Simulation summary

Task: estimate the PET-OMat-S (machine-learned potential) result for Sc3B5As7P [Pm].
Answer: shear modulus (Hill average) 35.90 GPa, Young's modulus (Hill average) 87.89 GPa, highest zone-centre vibration of the computed cell 679.4 cm⁻¹ and energy of mixing from Sc3B5As8 and Sc3B5P8 in the Pm structure 3.079 meV/atom

Experiment gives LiCl (Fm-3m) a shear modulus of 20.04 GPa (rock salt, 300 K, Hill average of single-crystal constants, ultrasonic pulse), a Young's modulus of 47.97 GPa (NaCl structure, polycrystal, 298 K, Voigt-Reuss-Hill average of single-crystal constants, from single-crystal elastic constants), a C11 of 49.27 GPa (B1, single crystal, 298 K, adiabatic), a C12 of 23.1 GPa (single crystal, 295 K), a C44 of 24.6 GPa (rock-salt, single crystal, 298 K) and a Poisson's ratio of 0.217 (rock salt, 300 K, Hill average of measured single-crystal constants, ultrasonic pulse).
Task: estimate the r2SCAN meta-GGA result for rock-salt LiCl [Fm-3m].
Answer: shear modulus (Hill average) 25.04 GPa, Young's modulus (Hill average) 61.09 GPa, elastic constant C11 66.17 GPa, elastic constant C12 21.42 GPa, elastic constant C44 27.00 GPa and Poisson's ratio (Hill average) 0.220

Task: estimate the SevenNet-0 (machine-learned potential) result for Ga5P4Sb [I-4m2].
Answer: shear modulus (Hill average) 24.96 GPa, Young's modulus (Hill average) 66.45 GPa, elastic constant C11 102.9 GPa, elastic constant C12 42.78 GPa, elastic constant C13 51.16 GPa and elastic constant C33 93.55 GPa

Q: What does PET-OMAD-S (machine-learned potential) give for CuAu-ordered Ga2AsP [P-4m2]?
A: The shear modulus (Hill average) is 40.87 GPa, the Young's modulus (Hill average) is 103.0 GPa, the energy of mixing from GaP and GaAs in the F-43m structure is 6.080 meV/atom, the Poisson's ratio (Hill average) is 0.260, the longitudinal speed of sound in a polycrystal is 5.139 km/s and the transverse speed of sound in a polycrystal is 2.928 km/s.

Q: What does PET-MAD-S 1.6 (machine-learned potential) give for LaPt2GeSi [P4/nmm]?
A: The shear modulus (Hill average) is 36.67 GPa, the Young's modulus (Hill average) is 99.69 GPa, the elastic constant C11 is 182.5 GPa, the elastic constant C12 is 66.12 GPa, the elastic constant C13 is 95.99 GPa and the elastic constant C33 is 184.8 GPa.

Q: What does PET-OMat-S (machine-learned potential) give for In5AlGa2Te8 [C2]?
A: The shear modulus (Hill average) is 12.23 GPa, the Young's modulus (Hill average) is 30.16 GPa, the highest zone-centre vibration of the computed cell is 200.1 cm⁻¹, the Poisson's ratio (Hill average) is 0.233, the longitudinal speed of sound in a polycrystal is 2.482 km/s and the transverse speed of sound in a polycrystal is 1.464 km/s.

Task: estimate the SevenNet-l3i5 (machine-learned potential) result for Ta3Co3Ge2Si [P-62m].
Answer: shear modulus (Hill average) 67.81 GPa, Young's modulus (Hill average) 183.2 GPa, elastic constant C11 268.3 GPa, elastic constant C12 149.5 GPa, elastic constant C13 181.1 GPa and elastic constant C33 297.5 GPa

Q: What does PET-OMAD-S+D3(BJ) (machine-learned potential) give for Hf3SSe5 [Cm]?
A: The shear modulus (Hill average) is 32.61 GPa, the Young's modulus (Hill average) is 78.25 GPa and the Poisson's ratio (Hill average) is 0.200.

Task: estimate the PET-MAD-S 1.6 (machine-learned potential) result for Pd2SiGe [Pmc21].
Answer: shear modulus (Hill average) 57.12 GPa, Young's modulus (Hill average) 149.9 GPa, highest zone-centre vibration of the computed cell 333.0 cm⁻¹, energy of mixing from PdSi and PdGe in the Pnma structure 16.25 meV/atom, Poisson's ratio (Hill average) 0.313 and longitudinal speed of sound in a polycrystal 4.994 km/s

Task: estimate the DFT (PBEsol) result for SnGe4Si [P3m1].
Answer: shear modulus (Hill average) 40.05 GPa, Young's modulus (Hill average) 99.74 GPa, elastic constant C11 121.7 GPa, elastic constant C12 40.75 GPa, elastic constant C13 31.97 GPa and elastic constant C33 134.6 GPa

Q: What does PET-OMAD-S (machine-learned potential) give for Pb9Cd3SeS5Te6 [Cm]?
A: The shear modulus (Hill average) is 20.39 GPa, the Young's modulus (Hill average) is 53.68 GPa, the highest zone-centre vibration of the computed cell is 198.4 cm⁻¹, the energy of mixing from Pb3CdSe2Te2 and Pb3CdS2Te2 in the R-3m structure is 0.653 meV/atom, the Poisson's ratio (Hill average) is 0.317 and the longitudinal speed of sound in a polycrystal is 3.099 km/s.

Task: estimate the MACE-MPA-0+D3(BJ) (machine-learned potential) result for SnGe2S6 [C2].
Answer: shear modulus (Hill average) 14.75 GPa, Young's modulus (Hill average) 37.64 GPa, highest zone-centre vibration of the computed cell 367.8 cm⁻¹, Poisson's ratio (Hill average) 0.275, longitudinal speed of sound in a polycrystal 3.661 km/s and transverse speed of sound in a polycrystal 2.038 km/s